| Compound | Symmetry | Theory | Formation energy from the elements [eV per atom] |
|---|---|---|---|
| Sr3SiO | Pnma | r²SCAN+rVV10 | -1.5 |